Calculated properties

crystal	symmetry	system	functional	remark	surface energy γ [J/m²]
lithium scandate (LiScO2)	#62	(101) facet	r²SCAN	-	1.0
Zr9CoPd8CuPb9(100) surface	#119	-	r²SCAN	-	1.4
Cs2SnGeCl6(100) surface	#225	-	r²SCAN	-	0.1
Ag3BiCl7(010) surface	#8	-	r2SCAN+rVV10	-	0.3
Mg2CrO4(110) surface	#227	-	r²SCAN	-	1.7
phosphorus triiodide (PI3)	#173	(10-12) facet	r²SCAN	may be polar	0.1
NbWB2(107) surface	#109	-	r²SCAN	-	3.3
Fe3IrO6(100) surface	#206	-	r²SCAN	-	1.8
chalcopyrite zinc tin antimonide(102) surface	-	-	r2SCAN+rVV10	-	0.7
IrAl2	Fm-3m	(331) surface	r²SCAN	-	1.5
As4Te4	P21/c	(140) surface	r²SCAN	-	0.1
ZrCo3(10-17) surface	#166	-	r²SCAN	-	2.4
BiGaO3(11-21) surface	#144	-	r²SCAN	-	1.0
Sb2Te2S(101) surface	#62	-	r2SCAN+rVV10	-	0.2
B7Se3	C2/m	(001) surface	r2SCAN+rVV10	-	0.1
mercury telluride (HgTe)	#164	(10-12) facet	r2SCAN+rVV10	perhaps lowered by a distortion	0.2
FeBeSi	P4/nmm	(110) surface, no spin	r²SCAN	-	2.0
WNiBe(012) surface	#62	spin polarisation off	r²SCAN	-	3.4
Sn2Ge	C2/m	(001) surface	r²SCAN	-	0.8
GdBrF(10-11) surface	#186	-	r2SCAN+rVV10	may be polar	0.4
NaLiHgGe(021) surface	#2	-	r2SCAN+rVV10	-	0.5
Sr8Ru4WTeO24	P2/m	(001) surface	r²SCAN	-	0.7
K3BI6(111) surface	#12	-	r²SCAN	-	0.1
WMoB(001) surface	#127	-	r²SCAN	-	3.0
CrWF6	P21/m	(101) surface	r2SCAN+U	-	0.8
Li3BP2O8(010) surface	#2	-	r²SCAN	-	0.5
LiHfPtAl(221) surface	#216	-	r²SCAN	may be polar	1.9
Y2CrZrO6	P21/c	(10-2) surface	r²SCAN	-	1.1
AgCu2SbS4(001) surface	#121	-	r²SCAN	-	0.3
FePd6AlB(100) surface	#75	-	r²SCAN	-	1.7
BaCdPF(0001) surface	#166	-	r²SCAN	-	0.3
Hf3P4	I-43d	(321) surface	r²SCAN	-	1.1